{"formula": "Rb₃BiAs₆Se₁₂", "sg": "P3̄, #147", "xc": "MS1", "theoretical E_g^dir [eV]": 2.007}
{"formula": "ordered Sn₁.₅SiGe₀.₅N₄", "sg": "Cm, #8", "xc": "MVS", "theoretical E_g^dir [eV]": 2.009}
{"formula": "MgPb2Zn3Te6", "sg": "P3m1", "case": "on the lattice of MgHg2Zn3Te6", "xc": "GW (G₀W₀@r²SCAN)", "theoretical E_g^dir [eV]": 1.480}
{"formula": "Sr3As2O8", "sg": "R-3m", "case": "on the lattice of Sr3Nb2O8", "xc": "HSE06@PBE", "theoretical E_g^dir [eV]": 5.514}
{"formula": "boron trichloride", "sg": "P6₃/m, #176", "case": "at 8 GPa", "xc": "HSE06+D3", "theoretical E_g^dir [eV]": 5.544, "Voigt–Reuss–Hill shear modulus [GPa]": 19.84, "Young's modulus (Voigt–Reuss–Hill average) [GPa]": 51.69, "elastic tensor component C11 [GPa]": 87.07, "elastic tensor component C12 [GPa]": 26.87, "elastic tensor component C13 [GPa]": 25.57}
{"formula": "K₂CdSi", "sg": "Cmcm, #63", "xc": "r²SCAN0", "theoretical E_g^dir [eV]": 1.561}
{"formula": "HfZr3Se12", "sg": "Cm", "case": "-3% uniaxial strain along [010]", "xc": "HSE06+D3", "theoretical E_g^dir [eV]": 1.017, "strain energy per atom [meV/atom]": 9.013, "uniaxial tensile stress (negative in compression) [GPa]": -4.066}
{"formula": "ordered Rb₀.₅K₀.₅PbP", "sg": "P3m1, #156", "case": "on the lattice of RbKPb2As2", "xc": "HSE", "theoretical E_g^dir [eV]": 1.056, "hole effective mass (harmonic mean over directions) [mₑ]": 0.505}
{"formula": "PbCdSSe", "sg": "Cm", "case": "on the lattice of PbHgSSe", "xc": "HSE", "theoretical E_g^dir [eV]": 1.766}
{"formula": "Ga₄AlInN₆", "sg": "Cmmm, #65", "xc": "HSE", "theoretical E_g^dir [eV]": 2.711}
{"formula": "ordered Ga₀.₈₇₅Al₀.₁₂₅Se", "sg": "P3m1, #156", "xc": "r²SCAN+D3(BJ)", "theoretical E_g^dir [eV]": 1.545}
{"formula": "C₁₂H₈AuN₅O₃", "sg": "C2, #5", "case": "+1.5% biaxial strain in the (001) plane, other dimensions held", "xc": "HSE06+D3(BJ)", "theoretical E_g^dir [eV]": 2.425, "hole effective mass (harmonic mean over directions) [mₑ]": 1.561}
{"formula": "GaB4As3PSb", "sg": "P1", "case": "+1% biaxial strain in the (100) plane", "xc": "r²SCAN", "theoretical E_g^dir [eV]": 2.039}
{"formula": "ordered In₀.₆₂₅Ga₀.₃₇₅P₀.₅As₀.₅", "sg": "Cm, #8", "case": "+1.5% biaxial strain in the (010) plane, other dimensions held", "xc": "B3LYP", "theoretical E_g^dir [eV]": 1.024}
{"formula": "PbZn₇O₈", "sg": "P3m1, #156", "xc": "LDA", "theoretical E_g^dir [eV]": 2.017}
{"formula": "Y₃TaO₇", "sg": "Cmcm, #63", "xc": "r²SCAN", "theoretical E_g^dir [eV]": 4.115}